Computed values

Ga2PAs (R-3m), (11-20) surface, 9.8 Å film by MS-B86bl → electron affinity 4.01 eV
Ti6MoFe (I4/mmm) by MS0 → N(E) within ~0.4 eV of E_F 1.230 states/eV per atom
BaPt (P63/mmc), (11-20) surface, 12.5-Å-thick slab by SCAN+rVV10 → E_vac − E_F 2.58 eV
Ba2MgZn3Si4 (P-4m2), La dopant on a Ba site (LaBa), substituted fraction x = 1/8 by WC → N(E) within ~0.4 eV of E_F 0.241 states/eV per atom
stannite-type Cu2HgGeTe4, (100) surface, 12.3-Å-thick slab by HSEsol+SOC → ionization potential (IP) 4.95 eV
CuNi3Sn2Sb (Cm), (010) surface, 9.9-Å-thick slab by LDA → E_vac − E_F 4.84 eV
HfTiSb (P4/nmm) by LAK → N(E) within ~0.4 eV of E_F 0.574 states/eV per atom
Zr2V3Cr (R-3m) by r2SCAN → length of lattice vector a 5.345 Å, unit-cell parameter c 11.72 Å